Calculated properties

With spin-polarized r2SCAN+rVV10 on geometries relaxed without spin, we obtain for a shorted capacitor of polar (Pca21) Hf0.5Zr0.5O2 (001) between O-ended RuO2(100) electrodes (8 cation planes thick, ordered alloy, rutile RuO2 strained to fit the film, abrupt single-domain model, polarization counted from cubic fluorite, with 1/2 O added and 1/2 H added for each outermost cation at its top interface, polarized toward the top interface) (remark: not checked against measurements; an energy is sensitive to spin; the reference film became distorted at an interface; includes any change in the interface's reconstruction) an energy of OH addition to the stoichiometric interface with respect to O<sub>2</sub> and H<sub>2</sub> at 0 K, uncorrected of -2.11 eV per OH added.